Calculated properties

AM05 run on SbAlO3 (R3m) finished: volume = 11.2 Å³/atom
PBEsol run on Co2 Si2 V1 (No. 139) finished: volume = 12.0 Å³/atom